First-principles data

Crystal	Space group	Theory	Remark	Result
InCo5Y5	Cmcm, #63	r²SCAN	-	per-atom electron population of the occupied Y(4d) states 2.1; DOS-weighted average of E − EF over occupied Y 4d states -1.85 eV; per-atom electron population of the occupied Co(3d) states 7.9; DOS-weighted average of E − EF over occupied Co 3d states -2.02 eV; per-atom electron population of the occupied In(5s) states 1.2; DOS-weighted average of E − EF over occupied In 5s states -6.14 eV
Y2FePt4Si3	P-4m2	r²SCAN	-	electric field gradient Vzz at Y 2.73 ×10²¹ V/m²; EFG asymmetry parameter η at the Y site 0.72; electric field gradient Vzz at Fe -1.27 ×10²¹ V/m²; EFG asymmetry parameter η at the Fe site 0.00
AlGa2Y5	I4/mcm, #140	r²SCAN	-	volume 26 Å³ per atom
C15 Mn2Tb	-	r²SCAN	-	total magnetization excluding 4f moments 0.00 μB per formula unit
CaGdNi2P2	P63/mmc	r²SCAN	-	unscreened Drude plasma energy 3.82 eV; minimum unscreened plasma energy over polarizations 0.88 eV; lowest volume plasmon energy Ep 16.13 eV; absorptance averaged over the solar spectrum in the opaque limit 51 %; daylight transmittance of a 10 nm film 37 %; energy width ΔE of the hyperbolic window 0.14 eV
BiPdCa	Pnma, #62	r²SCAN	-	unscreened Drude plasma energy 3.54 eV; minimum unscreened plasma energy over polarizations 3.09 eV; lowest volume plasmon energy Ep 11.50 eV; absorptance averaged over the solar spectrum in the opaque limit 54 %; daylight transmittance of a 10 nm film 37 %; energy width ΔE of the hyperbolic window 0.00 eV
Co2NiCu	R-3m	r²SCAN	-	unscreened Drude plasma energy 7.05 eV; minimum unscreened plasma energy over polarizations 6.15 eV; lowest volume plasmon energy Ep 11.65 eV; localised surface plasmon Q factor (−ε1/ε2) for 633 nm light 0.51; absorptance averaged over the solar spectrum in the opaque limit 30 %; daylight transmittance of a 10 nm film 22 %
ReLu2C2	Pnma, #62	r²SCAN	-	reflectance at 450 nm 45 %; reflectance at 550 nm 43 %; reflectance at 633 nm 43 %; reflectance at 650 nm 43 %
NiMg3La	P21/m, #11	r²SCAN	metallic, and in good metals electrons carry most of the heat	B/G ratio 2.64; compressional wave velocity 4.18 km/s; transverse elastic wave velocity vt 2.10 km/s; average elastic wave velocity vm 2.35 km/s; TD 247 K; theoretical minimum κL 0.58 W/m-K
Cr2Mo3V7	I4/mmm, #139	r²SCAN	-	reflectance at 450 nm 57 %; reflectance at 550 nm 59 %; reflectance at 633 nm 58 %; reflectance at 650 nm 58 %
BiPm2Cs3S6	C2/m, #12	r²SCAN+rVV10	-	volume 30 Å³ per atom
AgSc3	Immm, #71	r²SCAN	metallic, and in good metals electrons carry most of the heat	B/G ratio 1.75; compressional wave velocity 5.07 km/s; transverse elastic wave velocity vt 2.89 km/s; average elastic wave velocity vm 3.21 km/s; TD 340 K; theoretical minimum κL 0.76 W/m-K